First-principles data

sodium hexafluorotantalate (space group I4/m, #87) by r²SCAN0 → net magnetization 0.00 μB/atom
RbHgCl3 (space group P4/mmm, #123) by DD-r²SCANH with spin-orbit coupling → calculated electronic band gap 3.87 eV
LiCuMgS2 (space group P2/m, #10) by r²SCANh → E_f -1.20 eV per atom
BiZnO2Cl (space group P4mm, #99), compare: mixture by PBE → Eg (PBE) 1.87 eV
PrSiB3 (space group I-4m2, #119), NSP calculation by PBE → K0 135 GPa
LiCoFe4O8 (space group F-43m, #216) by r²SCAN+U → V/N 10.5 A^3/atom
FeNbI6 (space group P-31m, #162) by r²SCAN+U+rVV10 → calculated electronic band gap 0.19 eV
RbAuO (space group I4/mmm) by HSE06 → calculated electronic band gap 2.76 eV